Relaxed structures from a DFT study of interstitial O at the Σ3 (112)[1-10] symmetric tilt grain boundary in diamond-cubic Si

They can include metastable forms and reference structures, such as a clean host or a free molecule. Learned potentials proposed many of the starting structures, and made any amorphous part.

A periodic cell (OSi224), relaxed in r2SCAN:
225
Lattice="11.549 9.4297 0 -3.8497 9.4297 0 0 0 31.8957" pbc="T T T"
Si -2.782 10.249 0.088
Si 0.856 10.246 0.085
Si 8.554 10.246 0.084
Si 4.916 10.25 0.087
Si 2.884 11.465 0.442
Si 10.584 11.464 0.442
Si -0.962 11.701 0.495
Si 6.737 11.701 0.495
Si 0.893 6.316 1.68
Si 4.877 6.316 1.676
Si -2.187 8.611 1.717
Si 0.267 8.612 1.725
Si 5.509 8.61 1.714
Si 7.963 8.613 1.725
Si 4.742 15.746 1.681
Si 8.728 15.746 1.677
Si -0.966 2.988 2.669
Si 2.889 3.175 2.692
Si 2.887 5.573 2.735
Si 2.883 12.418 2.669
Si 6.739 12.604 2.692
Si 6.737 15.003 2.734
Si -0.965 5.368 2.774
Si 2.882 14.796 2.773
Si 0.988 2.327 3.809
Si 0.935 11.756 3.822
Si 4.837 11.755 3.807
Si 8.634 11.755 3.821
Si -2.809 9.401 3.859
Si 0.879 9.4 3.879
Si 4.884 9.4 3.853
Si 8.576 9.399 3.88
Si 2.893 8.624 4.899
Si 6.744 18.054 4.894
Si -0.966 6.212 4.988
Si 6.73 6.209 4.987
Si 2.889 6.268 4.976
Si 6.74 15.697 4.976
Si -0.975 8.582 5.072
Si 6.714 8.578 5.064
Si 0.968 3.107 6.02
Si 0.958 12.531 6.039
Si 4.816 12.532 6.018
Si 8.659 12.529 6.038
Si 0.972 5.459 6.086
Si 4.801 5.455 6.1
Si 4.82 14.883 6.08
Si 8.653 14.883 6.096
Si -0.971 11.739 7.133
Si 6.728 11.731 7.127
Si 2.897 11.754 7.125
Si 10.598 11.754 7.124
Si 2.905 9.393 7.165
Si 10.607 9.393 7.157
Si -0.977 9.379 7.271
Si 6.707 9.372 7.259
Si 0.972 6.242 8.307
Si 4.806 6.229 8.329
Si 0.986 8.593 8.291
Si 8.674 8.582 8.252
Si 4.82 15.662 8.3
Si 8.66 15.655 8.324
Si -2.903 8.576 8.37
Si 4.787 8.578 8.383
Si -0.942 3.106 9.334
Si 2.876 3.106 9.338
Si 2.905 12.536 9.333
Si 6.729 12.519 9.333
Si -0.948 5.475 9.438
Si 2.899 14.902 9.436
Si 6.732 14.88 9.436
Si 2.879 5.471 9.454
Si 0.967 2.252 10.409
Si 8.662 9.362 10.449
Si 0.968 11.724 10.364
Si 4.813 11.678 10.409
Si 8.672 11.705 10.356
Si 0.98 9.381 10.501
Si -2.883 9.347 10.626
Si 4.799 9.345 10.647
Si -0.921 6.273 11.682
Si 2.855 6.274 11.698
Si 6.774 6.271 11.677
Si 6.81 8.633 11.732
Si 10.515 8.605 11.668
Si 6.719 15.674 11.672
Si -0.886 8.64 11.752
Si 2.817 8.639 11.777
Si 0.971 12.613 12.492
Si 8.694 12.567 12.496
Si 0.97 2.973 12.6
Si 4.822 12.412 12.595
Si 0.961 5.336 12.738
Si 4.818 5.502 12.711
Si 4.818 14.773 12.725
Si 8.683 14.891 12.694
Si 2.817 11.848 13.718
Si 6.827 11.829 13.711
Si 10.538 11.763 13.727
Si -0.873 11.852 13.722
Si 9.902 9.464 13.786
Si 7.443 9.537 13.887
Si -0.264 9.56 13.912
Si 2.199 9.562 13.922
Si 8.718 14.747 15.037
Si 0.958 5.256 15.077
Si 4.823 5.441 15.063
Si 4.818 14.694 15.065
Si -0.977 3.937 15.488
Si 2.943 4.034 15.474
Si 6.787 13.432 15.469
Si 2.844 13.455 15.468
Si 6.732 17.826 15.797
Si -0.847 8.599 16.022
Si 2.788 8.615 16.035
Si 6.88 8.63 16.035
Si -2.814 7.268 16.32
Si 8.675 7.145 16.437
Si 0.973 7.152 16.442
Si 4.833 7.412 16.391
O 10.732 9.77 16.697
Si 2.935 3.123 17.633
Si 2.804 12.556 17.63
Si 6.784 12.572 17.648
Si -1.063 3.293 17.739
Si -0.291 10.248 17.68
Si 2.172 10.255 17.67
Si 7.434 10.282 17.706
Si 9.869 10.481 17.896
Si 4.808 6.458 18.621
Si 4.804 15.713 18.648
Si 8.629 15.944 18.623
Si 0.975 3.921 18.731
Si 4.797 4.074 18.727
Si 0.969 6.303 18.662
Si 4.791 13.312 18.696
Si 8.591 13.592 18.779
Si -0.95 7.129 19.778
Si 2.867 7.139 19.775
Si 6.753 7.125 19.777
Si -0.897 9.482 19.849
Si 2.801 9.488 19.824
Si 6.685 16.602 19.769
Si 6.801 9.483 19.852
Si 10.481 9.521 19.933
Si 0.956 0.838 20.905
Si 4.79 10.26 20.869
Si 4.798 12.616 20.94
Si 0.956 12.666 20.948
Si 0.956 3.193 20.961
Si 0.964 10.296 21.039
Si 8.636 12.69 20.975
Si 8.624 10.321 21.091
Si 2.879 6.344 21.982
Si 6.733 6.346 21.996
Si -0.971 6.35 21.998
Si 6.72 15.79 21.977
Si -0.967 3.997 22.07
Si 2.877 3.993 22.059
Si 2.885 13.421 22.061
Si 6.702 13.438 22.064
Si -2.907 7.123 23.091
Si 0.963 7.135 23.092
Si 4.797 7.12 23.089
Si 8.658 7.143 23.096
Si 4.78 9.48 23.133
Si -2.908 9.483 23.155
Si 0.972 9.494 23.241
Si 8.655 9.502 23.275
Si -0.968 3.212 24.296
Si 2.876 3.198 24.276
Si -0.987 10.279 24.267
Si 6.689 10.285 24.272
Si 2.882 12.638 24.29
Si 6.713 12.634 24.278
Si 2.898 10.289 24.354
Si 10.598 10.293 24.363
Si 0.968 6.33 25.295
Si 4.79 6.326 25.294
Si 4.816 15.763 25.298
Si 8.636 15.756 25.295
Si 0.964 3.966 25.413
Si 4.796 3.959 25.407
Si 4.806 13.399 25.418
Si 8.639 13.39 25.406
Si -0.973 7.138 26.32
Si 6.724 7.142 26.322
Si 2.88 7.179 26.368
Si 6.729 16.61 26.37
Si -0.983 9.479 26.468
Si 6.704 9.483 26.471
Si 2.887 9.51 26.616
Si 10.587 9.511 26.622
Si 0.987 3.148 27.649
Si 0.923 12.576 27.645
Si 8.62 12.578 27.645
Si -2.824 10.215 27.739
Si 0.881 10.213 27.716
Si 4.868 10.216 27.744
Si 8.575 10.214 27.715
Si 4.834 12.579 27.653
Si -0.97 6.245 28.444
Si 6.729 6.247 28.446
Si 2.881 6.436 28.55
Si 6.73 15.867 28.552
Si -0.971 3.927 28.664
Si 2.881 4.077 28.686
Si 2.878 13.359 28.667
Si 6.729 13.508 28.687
Si -2.816 7.006 29.673
Si 0.879 7.004 29.671
Si 4.882 7.006 29.673
Si 8.577 7.006 29.672
Si -2.197 9.293 29.879
Si 0.267 9.293 29.871
Si 5.498 9.294 29.881
Si 7.963 9.294 29.87
Si -0.967 3.998 31.012
Si 2.883 4.151 31.021
Si 2.882 13.429 31.014
Si 6.732 13.582 31.023
Si 0.912 5.398 31.422
Si 4.853 5.398 31.421
Si 4.761 14.829 31.424
Si 8.704 14.828 31.422

A periodic cell (OSi224), relaxed in r2SCAN:
225
Lattice="11.549 9.4297 0 -3.8497 9.4297 0 0 0 31.8957" pbc="T T T"
Si 0.927 1.401 0.272
Si 4.778 10.831 0.272
Si 0.929 11.068 0.324
Si 8.631 11.068 0.324
Si -0.931 5.688 1.504
Si 2.782 5.687 1.507
Si 6.766 5.689 1.5
Si -0.299 7.983 1.549
Si 7.401 7.983 1.548
Si 6.634 15.117 1.508
Si 2.155 7.984 1.558
Si 6.006 17.414 1.558
Si 0.923 2.361 2.499
Si 4.774 11.792 2.498
Si 0.927 11.978 2.52
Si 8.629 11.979 2.521
Si 0.923 4.742 2.603
Si 4.776 4.947 2.562
Si 4.771 14.172 2.597
Si 8.628 14.378 2.565
Si -0.974 11.134 3.642
Si 2.824 11.133 3.648
Si 6.728 11.136 3.642
Si -0.922 8.779 3.692
Si 2.765 8.777 3.713
Si 6.777 8.78 3.69
Si 10.466 8.777 3.714
Si 10.524 11.133 3.654
Si -2.917 8.007 4.735
Si 4.782 8.006 4.73
Si 0.92 5.592 4.818
Si 4.774 5.649 4.804
Si 4.764 15.023 4.809
Si 8.629 15.08 4.807
Si 0.909 7.962 4.909
Si 8.608 7.963 4.907
Si -1.003 2.483 5.871
Si 2.852 2.49 5.853
Si -1.008 4.838 5.932
Si 2.856 4.842 5.919
Si 2.846 11.914 5.862
Si 6.707 11.924 5.853
Si 2.837 14.269 5.924
Si 6.701 14.277 5.904
Si 0.933 1.714 6.965
Si -2.906 8.783 7.002
Si 4.792 8.781 6.995
Si 0.918 11.122 6.957
Si 4.785 11.142 6.95
Si 8.618 11.124 6.97
Si 0.903 8.762 7.111
Si 8.6 8.766 7.107
Si 2.852 5.629 8.142
Si 2.873 7.979 8.12
Si 6.691 15.071 8.119
Si 6.717 17.424 8.127
Si -1.004 5.615 8.161
Si 6.687 5.619 8.151
Si -1.024 7.964 8.222
Si 6.673 7.969 8.217
Si 0.943 2.501 9.176
Si 0.919 11.921 9.158
Si 4.792 11.933 9.155
Si 8.616 11.923 9.176
Si 8.594 14.286 9.244
Si 0.936 4.868 9.29
Si 4.764 4.856 9.278
Si 4.779 14.301 9.26
Si -0.988 11.063 10.226
Si 2.86 11.112 10.183
Si 6.695 11.075 10.234
Si 10.559 11.143 10.236
Si 2.868 8.77 10.327
Si 10.554 8.794 10.338
Si -1.012 8.732 10.486
Si 6.68 8.742 10.48
Si 0.954 5.673 11.54
Si 4.733 5.658 11.52
Si 4.791 15.109 11.5
Si 8.545 15.098 11.462
Si -3.011 8.023 11.595
Si 1.005 8.035 11.582
Si 4.701 8.024 11.606
Si 8.687 8.044 11.581
Si 2.865 11.993 12.311
Si 2.871 2.357 12.409
Si -0.986 2.613 12.379
Si 6.696 11.814 12.415
Si -1.058 4.945 12.502
Si 6.675 14.173 12.545
Si 2.849 14.313 12.533
Si 2.852 4.713 12.574
Si 0.884 1.758 13.536
Si 1.026 11.223 13.537
Si 4.704 11.225 13.546
Si 8.692 11.259 13.551
Si 1.624 8.937 13.741
Si 9.286 8.962 13.746
Si 7.896 18.363 13.734
Si 4.085 8.934 13.756
Si -1.284 5.037 14.839
Si 3.015 4.594 14.906
Si 6.645 14.109 14.885
Si 2.902 14.24 14.884
Si 1.096 12.802 15.305
Si 4.733 12.826 15.299
Si 8.578 12.864 15.293
Si 1.205 3.185 15.381
O 0.099 4.386 15.401
Si 1.016 7.97 15.844
Si 4.646 7.955 15.863
Si 8.703 8.01 15.871
Si -3.116 8.069 15.884
Si 6.692 6.761 16.223
Si -1.109 6.919 16.231
Si 2.829 6.483 16.265
Si 6.667 15.977 16.277
Si 8.7 11.95 17.448
Si 0.946 2.388 17.542
Si 1.635 9.592 17.502
Si 4.085 9.601 17.496
Si 9.278 9.644 17.524
Si 1.03 11.894 17.464
Si 4.726 11.9 17.45
Si 0.168 0.174 17.568
Si -1.004 5.83 18.411
Si 6.703 5.798 18.449
Si -0.951 3.446 18.497
Si 2.846 5.602 18.473
Si 6.706 12.663 18.518
Si 6.687 15.059 18.473
Si 2.904 3.2 18.564
Si 2.878 12.846 18.561
Si 0.946 6.461 19.591
Si 4.748 6.453 19.59
Si 4.699 8.81 19.644
Si 4.794 15.904 19.607
Si 8.601 15.868 19.596
Si -3.01 8.784 19.672
Si 1.014 8.815 19.662
Si 8.691 8.831 19.676
Si -0.978 2.586 20.732
Si -1.004 9.582 20.687
Si 6.683 9.595 20.696
Si 2.879 2.509 20.795
Si 2.87 12.001 20.777
Si 6.703 11.952 20.758
Si 2.869 9.631 20.86
Si 10.559 9.64 20.862
Si 0.929 5.681 21.811
Si 4.775 5.674 21.803
Si 4.78 15.118 21.822
Si 8.623 15.095 21.805
Si 0.943 3.326 21.874
Si 8.633 12.746 21.858
Si 0.941 12.752 21.892
Si 4.795 12.763 21.887
Si -1.006 6.45 22.908
Si 2.86 6.47 22.91
Si 6.691 6.458 22.911
Si 6.714 15.905 22.912
Si -1.015 8.811 22.952
Si 6.679 8.819 22.958
Si 2.874 8.83 23.062
Si 10.57 8.837 23.063
Si 0.935 2.55 24.106
Si 0.907 9.615 24.075
Si 8.603 9.616 24.079
Si 0.933 11.965 24.106
Si 4.787 11.981 24.114
Si 8.629 11.964 24.084
Si -2.898 9.63 24.171
Si 4.798 9.631 24.177
Si -1.012 5.666 25.116
Si 2.866 5.673 25.115
Si 6.686 5.669 25.118
Si 6.718 15.105 25.116
Si -1.004 3.299 25.223
Si 2.864 3.308 25.232
Si 2.85 12.732 25.235
Si 6.719 12.739 25.229
Si 0.925 6.483 26.141
Si 4.776 15.915 26.142
Si 4.777 6.526 26.189
Si 8.629 15.955 26.189
Si 0.912 8.825 26.283
Si 8.61 8.826 26.285
Si -2.912 8.857 26.436
Si 4.786 8.858 26.44
Si 2.884 2.5 27.472
Si 2.776 9.564 27.537
Si 10.476 9.564 27.534
Si 2.824 11.928 27.474
Si 6.738 11.93 27.47
Si 10.521 11.928 27.467
Si -0.927 9.565 27.558
Si 6.772 9.566 27.559
Si 0.927 5.6 28.269
Si 4.777 15.03 28.27
Si 4.777 5.791 28.374
Si 8.628 15.221 28.374
Si 0.927 3.281 28.49
Si 4.781 12.711 28.492
Si 0.928 12.861 28.511
Si 8.63 12.861 28.511
Si -0.92 6.364 29.496
Si 2.775 6.363 29.495
Si 6.779 6.365 29.494
Si 6.625 15.793 29.495
Si -0.303 8.652 29.704
Si 2.161 8.652 29.697
Si 7.397 8.653 29.704
Si 9.862 8.653 29.696
Si 0.927 3.361 30.84
Si 4.779 12.792 30.841
Si 0.927 12.944 30.848
Si 8.628 12.945 30.848
Si -0.951 4.763 31.249
Si 2.898 14.192 31.247
Si 2.806 4.763 31.25
Si 6.658 14.194 31.251
Si -0.89 9.615 31.809
Si 2.748 9.613 31.808
Si 6.811 9.616 31.809
Si 10.448 9.612 31.808

A periodic cell (OSi224), relaxed in r2SCAN:
225
Lattice="11.549 9.4297 0 -3.8497 9.4297 0 0 0 31.8957" pbc="T T T"
Si -2.786 10.243 0.089
Si 0.855 10.24 0.089
Si 4.918 10.244 0.09
Si 8.557 10.241 0.089
Si 2.885 11.457 0.448
Si 10.583 11.46 0.448
Si -0.965 11.692 0.498
Si 6.739 11.695 0.5
Si 0.884 6.311 1.681
Si 4.874 6.313 1.679
Si -2.2 8.608 1.72
Si 0.25 8.606 1.722
Si 5.511 8.607 1.718
Si 7.964 8.609 1.729
Si 4.74 15.741 1.684
Si 8.723 15.743 1.679
Si -0.973 2.988 2.675
Si 2.879 3.17 2.692
Si 2.878 5.565 2.727
Si 2.877 12.415 2.673
Si 6.734 12.602 2.696
Si 6.734 15 2.737
Si -0.974 5.367 2.781
Si 2.879 14.795 2.776
Si 0.978 2.328 3.818
Si 0.925 11.75 3.82
Si 4.832 11.755 3.81
Si 8.628 11.758 3.831
Si -2.82 9.402 3.862
Si 0.856 9.395 3.872
Si 4.879 9.399 3.856
Si 8.572 9.401 3.883
Si 2.871 8.612 4.863
Si 6.737 18.059 4.904
Si -0.979 6.216 4.995
Si 6.724 6.213 4.989
Si 2.872 6.259 4.963
Si 6.735 15.701 4.976
Si -0.992 8.586 5.086
Si 6.715 8.585 5.071
Si 0.952 3.111 6.03
Si 0.944 12.526 6.035
Si 4.807 12.538 6.019
Si 8.647 12.539 6.049
Si 4.784 5.45 6.08
Si 0.958 5.463 6.091
Si 4.817 14.892 6.079
Si 8.641 14.894 6.111
Si 2.866 9.379 7.11
Si -0.985 11.745 7.141
Si 2.886 11.73 7.102
Si 6.716 11.749 7.142
Si 10.582 11.765 7.144
Si 10.594 9.403 7.168
Si -1.005 9.386 7.29
Si 6.704 9.387 7.268
Si 4.782 6.223 8.3
Si 0.953 6.252 8.312
Si 0.966 8.601 8.291
Si 4.743 8.575 8.302
Si 8.672 8.601 8.283
Si 4.812 15.676 8.296
Si 8.643 15.676 8.34
Si -2.932 8.596 8.411
Si 2.86 3.116 9.345
Si 2.896 12.497 9.307
Si 6.71 12.553 9.347
Si -0.964 3.125 9.356
Si 2.881 14.842 9.355
Si -0.966 5.495 9.455
Si 2.864 5.481 9.451
Si 6.714 14.92 9.463
Si 0.949 2.275 10.429
Si 0.954 11.736 10.368
Si 4.808 11.686 10.418
Si 8.643 11.748 10.389
Si 4.728 9.346 10.53
Si 0.954 9.396 10.504
Si 8.661 9.4 10.487
Si -2.929 9.373 10.684
Si 6.716 8.509 11.478
Si 6.755 6.179 11.566
Si -0.935 6.309 11.697
Si 2.852 6.299 11.689
Si 6.695 15.735 11.707
Si -0.907 8.672 11.769
Si 2.801 8.66 11.765
Si 10.473 8.672 11.816
Si 0.962 12.629 12.498
Si 8.664 12.643 12.522
Si 0.969 3.025 12.611
Si 4.822 12.423 12.619
Si 0.961 5.384 12.742
Si 4.814 5.518 12.698
Si 4.799 14.791 12.721
Si 8.661 14.965 12.727
O 6.671 8.847 13.089
Si 2.97 2.449 13.733
Si 2.811 11.876 13.73
Si 10.525 11.894 13.744
Si 6.825 11.951 13.8
Si -0.267 9.587 13.928
Si 2.201 9.585 13.925
Si 9.912 9.617 13.992
Si 7.466 9.719 14.231
Si 0.973 5.311 15.083
Si 4.834 5.473 15.058
Si 4.79 14.773 15.074
Si 8.676 14.921 15.084
Si -1.003 4.071 15.493
Si 2.95 4.068 15.48
Si 2.847 13.487 15.482
Si 6.779 13.562 15.513
Si 2.794 8.642 16.044
Si -0.837 8.648 16.053
Si 10.502 8.647 16.086
Si 6.861 8.675 16.233
Si -2.862 7.438 16.428
Si 4.826 7.427 16.418
Si 0.977 7.187 16.46
Si 8.675 7.195 16.492
Si 2.972 3.146 17.638
Si -1.016 3.15 17.648
Si 2.835 12.573 17.64
Si -0.247 10.278 17.696
Si 2.206 10.276 17.684
Si 9.906 10.286 17.721
Si 6.814 12.598 17.658
Si 7.457 10.312 17.808
Si 4.828 6.463 18.641
Si 8.686 15.9 18.649
Si 0.979 3.882 18.702
Si 4.83 4.084 18.743
Si 0.978 6.28 18.658
Si 4.819 13.311 18.717
Si 4.83 15.704 18.678
Si 8.681 13.524 18.754
Si -0.914 7.126 19.797
Si 2.876 7.122 19.782
Si 6.779 7.128 19.799
Si 2.828 9.476 19.829
Si 6.731 16.552 19.792
Si -0.86 9.482 19.853
Si 6.841 9.485 19.927
Si 10.527 9.477 19.855
Si 0.976 0.819 20.882
Si 0.974 3.176 20.944
Si 4.81 10.25 20.898
Si 0.996 10.291 21.049
Si 4.818 12.605 20.956
Si 0.981 12.66 20.957
Si 8.681 12.661 20.967
Si 8.707 10.292 21.091
Si -0.942 6.339 22.011
Si 2.896 6.332 21.99
Si 6.753 6.339 22.012
Si 6.748 15.761 21.997
Si -0.936 3.985 22.072
Si 2.892 3.98 22.055
Si 2.906 13.415 22.075
Si 6.74 13.409 22.061
Si -2.882 7.108 23.1
Si 0.986 7.125 23.106
Si 4.813 7.107 23.1
Si 8.684 7.123 23.108
Si -2.892 9.468 23.144
Si 0.996 9.484 23.249
Si 4.797 9.467 23.154
Si 8.703 9.481 23.279
Si -0.945 3.198 24.298
Si 2.89 3.186 24.274
Si -0.971 10.267 24.262
Si 6.724 10.266 24.268
Si 2.9 12.628 24.3
Si 6.739 12.615 24.278
Si 2.917 10.279 24.369
Si 10.629 10.279 24.375
Si 0.986 6.319 25.306
Si 4.803 6.313 25.303
Si 4.835 15.747 25.308
Si 8.655 15.743 25.303
Si 4.809 3.946 25.411
Si 0.982 3.954 25.419
Si 4.83 13.383 25.421
Si 8.661 13.376 25.409
Si -0.957 7.128 26.327
Si 6.741 7.127 26.328
Si 2.896 7.169 26.378
Si 6.746 16.598 26.376
Si -0.971 9.469 26.467
Si 6.726 9.469 26.471
Si 2.901 9.499 26.627
Si 10.607 9.499 26.631
Si 8.634 12.566 27.648
Si 1 3.137 27.655
Si -2.808 10.204 27.746
Si 0.891 10.203 27.722
Si 4.887 10.204 27.745
Si 8.592 10.203 27.72
Si 0.934 12.566 27.65
Si 4.849 12.566 27.657
Si -0.958 6.236 28.451
Si 6.74 6.236 28.452
Si 2.892 6.427 28.558
Si 6.742 15.856 28.557
Si -0.959 3.917 28.668
Si 2.892 4.068 28.693
Si 2.89 13.347 28.67
Si 6.742 13.497 28.692
Si -2.806 6.996 29.677
Si 0.889 6.996 29.677
Si 4.893 6.996 29.679
Si 4.739 16.426 29.677
Si -2.189 9.283 29.885
Si 0.273 9.284 29.876
Si 5.51 9.284 29.884
Si 7.973 9.285 29.876
Si -0.963 3.99 31.016
Si 2.887 4.144 31.027
Si 2.888 13.42 31.018
Si 6.739 13.574 31.027
Si 0.914 5.39 31.426
Si 4.859 5.389 31.427
Si 4.767 14.821 31.428
Si 8.709 14.821 31.426

A periodic cell (OSi224), relaxed in r2SCAN:
225
Lattice="11.549 9.4297 0 -3.8497 9.4297 0 0 0 31.8957" pbc="T T T"
Si -2.778 10.241 0.093
Si 0.861 10.238 0.086
Si 4.924 10.241 0.091
Si 8.562 10.239 0.081
Si 2.891 11.455 0.445
Si 10.589 11.456 0.446
Si -0.957 11.692 0.5
Si 6.744 11.693 0.5
Si 0.9 6.308 1.681
Si 4.888 6.311 1.68
Si -2.183 8.604 1.72
Si 0.271 8.604 1.725
Si 5.524 8.605 1.719
Si 7.98 8.607 1.721
Si 4.755 15.74 1.68
Si 8.734 15.739 1.679
Si -0.958 2.981 2.672
Si 2.898 3.17 2.695
Si 2.896 5.568 2.735
Si 2.895 12.411 2.67
Si 6.749 12.601 2.697
Si 6.747 14.999 2.741
Si -0.959 5.358 2.77
Si 2.897 14.791 2.771
Si 0.997 2.322 3.813
Si 0.946 11.748 3.82
Si 4.849 11.754 3.814
Si 8.644 11.755 3.831
Si -2.798 9.396 3.862
Si 0.888 9.392 3.876
Si 4.905 9.399 3.861
Si 8.603 9.399 3.87
Si 2.905 8.622 4.891
Si 6.76 18.056 4.91
Si -0.96 6.201 4.981
Si 6.751 6.209 4.981
Si 2.901 6.265 4.975
Si 6.752 15.699 4.983
Si -0.966 8.567 5.067
Si 6.752 8.58 5.054
Si 0.979 3.102 6.024
Si 0.972 12.522 6.034
Si 4.829 12.539 6.025
Si 8.668 12.536 6.05
Si 4.82 5.447 6.081
Si 0.978 5.455 6.078
Si 4.834 14.892 6.091
Si 8.664 14.89 6.107
Si -0.941 2.333 7.138
Si -0.956 11.707 7.115
Si 6.738 11.746 7.145
Si 2.91 11.757 7.129
Si 2.922 9.396 7.151
Si 6.761 9.384 7.241
Si 10.629 9.402 7.179
Si -0.968 9.356 7.263
Si 0.978 6.238 8.296
Si 4.83 6.221 8.302
Si 1.001 8.591 8.281
Si 4.837 8.573 8.306
Si 8.706 8.602 8.297
Si 4.834 15.681 8.312
Si 8.669 15.67 8.338
Si -2.888 8.589 8.408
Si -0.935 3.124 9.346
Si 2.892 3.055 9.315
Si 2.917 12.547 9.338
Si 2.896 5.399 9.367
Si 6.728 12.548 9.354
Si 2.912 14.914 9.441
Si -0.939 5.494 9.452
Si 6.74 14.913 9.461
Si 0.972 2.266 10.424
Si 0.988 11.735 10.382
Si 4.815 11.687 10.424
Si 8.674 11.741 10.375
Si 4.882 9.346 10.534
Si 0.997 9.392 10.486
Si 8.704 9.397 10.508
Si -2.869 9.365 10.681
Si 2.919 8.506 11.501
Si 2.873 6.178 11.571
Si -0.922 6.308 11.698
Si 6.775 6.289 11.685
Si 6.833 8.653 11.742
Si 6.708 15.725 11.702
Si -0.847 8.672 11.789
Si 10.534 8.661 11.794
Si 0.963 12.627 12.517
Si 8.662 12.635 12.502
Si 0.955 3.021 12.607
Si 4.799 12.418 12.624
Si 0.974 5.38 12.725
Si 4.81 5.517 12.703
Si 4.812 14.787 12.738
Si 8.668 14.955 12.722
O 2.959 8.828 13.114
Si 2.947 2.46 13.741
Si 6.813 11.873 13.73
Si 10.506 11.877 13.732
Si 2.795 11.939 13.804
Si 7.42 9.581 13.916
Si 9.889 9.585 13.936
Si -0.294 9.611 13.982
Si 2.151 9.709 14.239
Si 0.966 5.327 15.074
Si 4.775 5.501 15.066
Si 4.812 14.748 15.081
Si 8.656 14.885 15.075
Si -1.005 4.064 15.479
Si 2.923 4.067 15.492
Si 6.775 13.48 15.485
Si 2.817 13.558 15.511
Si 6.826 8.643 16.042
Si -0.89 8.643 16.081
Si 10.466 8.64 16.053
Si 2.741 8.667 16.24
Si -2.909 7.413 16.418
Si 4.787 7.444 16.426
Si 0.927 7.182 16.494
Si 8.648 7.191 16.458
Si -1.043 3.141 17.635
Si 6.787 12.566 17.643
Si 2.934 3.151 17.653
Si -0.302 10.281 17.731
Si 7.418 10.27 17.692
Si 9.874 10.275 17.685
Si 2.796 12.593 17.652
Si 2.144 10.311 17.799
Si 4.794 6.47 18.646
Si 8.642 15.886 18.642
Si 0.939 3.875 18.713
Si 0.928 6.268 18.68
Si 4.796 13.311 18.705
Si 8.648 13.508 18.74
Si 4.792 15.708 18.655
Si 4.789 4.093 18.757
Si -0.964 7.118 19.805
Si 2.836 7.126 19.787
Si 6.747 7.12 19.794
Si 6.801 9.475 19.85
Si 10.491 9.474 19.83
Si 6.691 16.549 19.78
Si -0.905 9.474 19.88
Si 2.78 9.482 19.903
Si 0.929 0.813 20.887
Si 4.794 10.249 20.891
Si 4.794 12.605 20.947
Si 0.941 3.168 20.952
Si 8.658 10.286 21.047
Si 0.945 12.659 20.969
Si 8.651 12.656 20.955
Si 0.941 10.29 21.093
Si -0.978 6.333 22.017
Si 2.864 6.33 21.993
Si 6.726 6.335 22.009
Si 6.716 15.759 21.988
Si -0.97 3.979 22.072
Si 2.858 3.979 22.063
Si 2.881 13.41 22.072
Si 6.715 13.408 22.054
Si 0.954 7.122 23.11
Si 4.787 7.105 23.096
Si 8.657 7.121 23.104
Si -2.928 9.463 23.147
Si 4.78 9.465 23.148
Si 8.633 16.534 23.101
Si 8.666 9.48 23.248
Si 0.957 9.479 23.28
Si -0.971 3.194 24.298
Si 2.865 3.184 24.28
Si -1.011 10.265 24.276
Si 6.702 10.264 24.264
Si 2.88 12.625 24.298
Si 6.718 12.613 24.273
Si 2.896 10.276 24.367
Si 10.591 10.275 24.364
Si 0.963 6.315 25.309
Si 4.784 6.311 25.301
Si 4.815 15.746 25.304
Si 8.632 15.74 25.304
Si 4.789 3.944 25.409
Si 0.957 3.951 25.422
Si 4.81 13.381 25.417
Si 8.638 13.373 25.409
Si -0.979 7.126 26.328
Si 6.723 7.125 26.326
Si 2.878 7.166 26.376
Si 6.726 16.595 26.377
Si -0.997 9.467 26.476
Si 6.71 9.467 26.467
Si 2.887 9.497 26.626
Si 10.584 9.496 26.624
Si 0.921 12.564 27.648
Si 8.62 12.563 27.648
Si 0.985 3.135 27.658
Si -2.832 10.202 27.75
Si 0.875 10.2 27.718
Si 4.874 10.202 27.744
Si 8.575 10.2 27.716
Si 4.837 12.565 27.654
Si 6.729 6.234 28.45
Si -0.972 6.234 28.452
Si 2.882 6.425 28.557
Si 6.731 15.854 28.557
Si -0.972 3.915 28.67
Si 2.881 4.065 28.691
Si 2.879 13.345 28.668
Si 6.731 13.495 28.691
Si -2.817 6.995 29.679
Si 0.879 6.994 29.675
Si 4.884 6.995 29.678
Si 4.729 16.423 29.675
Si -2.198 9.282 29.886
Si 0.266 9.283 29.874
Si 5.504 9.282 29.883
Si 7.967 9.282 29.871
Si -0.964 3.989 31.018
Si 2.887 4.142 31.026
Si 2.887 13.418 31.016
Si 6.736 13.57 31.025
Si 0.915 5.389 31.426
Si 4.858 5.388 31.427
Si 4.766 14.818 31.425
Si 8.706 14.818 31.426
